MgAu6Zn5(0 0 1) slab [No. 71], slab thickness = 13.1 Å
functional: DFT-HSE06
density of states within about 0.2 eV of the Fermi level: 0.233 states/eV per atom

Ta3B2 [No. 127], substitutional Cl impurity at the B site, 1/12 substitution
functional: vdW-DF3-opt1
density of states within about 0.4 eV of the Fermi level: 0.268 states/eV per atom

TiAlNb2C4 [No. 2], neutral Ti vacancy defect, supercell size: 32 atoms
functional: DFT (LDA)
density of states within about 0.4 eV of the Fermi level: 0.290 states/eV per atom

Mg14InSn [No. 123], neutral Mg vacancy defect (site 1 of 5), vs. pure elements, 32 atoms/cell
functional: DFT-HSE06
remark: doubtful: it includes the strain energy of another functional's geometry
defect formation energy: 0.69 eV

Zr2PtGa3 [P63/mmc], neutral Ga-on-Pt antisite, 36-atom cell
functional: DFT-PBEsol
density of states within about 0.4 eV of the Fermi level: 0.696 states/eV per atom

L12 FePd3(3 1 1) slab, slab thickness = 3.5 Å
functional: AM05
density of states within about 0.2 eV of the Fermi level: 0.865 states/eV per atom
spin polarisation near the Fermi level: -47.74 %
largest spin moment on one atom: 3.459 μB

LaRuCoB2 [I-4m2], (100) surface, 9.4 Å film
functional: r2SCAN+rVV10
work function: 4.09 eV

MgTaIr2 [P4/mmm]
functional: PET-OMAD-S (machine-learned potential)
remark: without LO-TO splitting
top optical phonon: 311 cm⁻¹

CdSn5O6 [No. 6], isolated sheet, 1-layer
functional: r2SCAN+D3(BJ)
cleavage energy: 0.56 J/m²

HfNbCSn [P-3m1], (11-20) surface, 4.9 Å film
functional: r2SCAN+SOC
density of states within about 0.2 eV of the Fermi level: 0.621 states/eV per atom

Ca2RuGa3 [P63/mmc]
functional: DFT-HSE06
density of states within about 0.4 eV of the Fermi level: 0.441 states/eV per atom

Au3Ge2(0 1 0) slab [No. 2], slab thickness = 10.5 Å
functional: DFT-HSE06
computed band gap: 0.00 eV

V5Ni [Cmmm], (010) surface, 18.1 Å film
functional: DFT-HSE06
density of states within about 0.2 eV of the Fermi level: 0.808 states/eV per atom

AuAlS2 [No. 15]
functional: PET-MAD-S 1.6 (machine-learned potential)
lowest optical phonon at the zone centre (negative if imaginary): 58.38 cm⁻¹

HgZn3Te4 [No. 8]
functional: r2SCAN+D3(BJ)
volume: 29.6 Å³ per atom

Sn2InSbTe5 [No. 4]
functional: optPBE-vdW
remark: doubtful: it includes the strain energy of another functional's geometry
energy of formation: -0.21 eV per atom

SrAl2H2(11-20) slab [No. 164], slab thickness = 13.5 Å
functional: DFT-r2SCAN
density of states within about 0.2 eV of the Fermi level: 0.255 states/eV per atom

Ca3STe2(11-20) slab [No. 164], slab thickness = 8.6 Å
functional: DFT-HSE06
ionization potential: 4.96 eV

In2Al4N5As [No. 156], neutral In vacancy defect (site 1 of 2), supercell size: 48 atoms
functional: BEEF-vdW
remark: doubtful: the moment doesn't fit the electron count, so bands are partly filled on this k-mesh
net spin moment of the cell: 1.243 μB
largest spin moment on one atom: 0.299 μB

Li2BeSiTe4 [I-4], Al substituting for Be, 1 in 4
functional: PET-OMat-S (machine-learned potential)
substitution energy: 0.08 eV

Mn3Fe4(1 1 0) slab [No. 12], slab thickness = 7.6 Å
functional: DFT-PBEsol
density of states within about 0.2 eV of the Fermi level: 1.463 states/eV per atom
spin polarisation near the Fermi level: 27.36 %
largest spin moment on one atom: 2.410 μB

Cd4HgS3Te2 [No. 8]
functional: DFT-r2SCAN
lattice constant a: 14.43 Å
lattice constant b: 4.360 Å
lattice constant c: 10.63 Å

MgNbCo2 [P4/mmm], (110) surface, 6.4 Å film
functional: DFT-r2SCAN
net moment: 0.30 μB per atom

MgZn7O8 [No. 160], substitutional Co impurity at the Zn site (site 4 of 7), 1/21 substitution
functional: EV93
net spin moment of the cell: 3.023 μB
largest spin moment on one atom: 2.530 μB

TiCu2(1 0 0) slab [No. 63], slab thickness = 11.8 Å
functional: DFT-PBEsol
computed band gap: 0.00 eV

D022 MoNi3 [I4/mmm], (100) surface, 5.3 Å film
functional: DFT-PBEsol
surface energy: 2.97 J/m²

Eu3B2O6 [No. 167], neutral O vacancy defect, supercell size: 44 atoms
functional: DFT-PBEsol
net spin moment of the cell: 84 μB
largest spin moment on one atom: 6.735 μB

SrAg2Al2(1 1 0) slab [No. 129], slab thickness = 4.4 Å
functional: HSE12s
remark: doubtful
density of states within about 0.2 eV of the Fermi level: 0.388 states/eV per atom

Ta3Nb5N6 [No. 38]
functional: DFT-PBEsol
longitudinal speed of sound in a polycrystal: 6.816 km/s
transverse speed of sound in a polycrystal: 3.709 km/s
elastic Debye temperature: 543.5 K

SrAg2Te2 [No. 15]
functional: r2SCAN+D3(BJ)-ATM
computed smallest direct gap: 1.452 eV

Mg3Au12In [No. 123]
functional: DFT-r2SCAN
lattice constant a: 4.098 Å
lattice constant c: 16.76 Å

LiNbO3-type ZnSnO3 [No. 161], substitutional Na impurity at the Sn site, x_Na = 25%
functional: WC
net spin moment of the cell: 3.002 μB
largest spin moment on one atom: 0.291 μB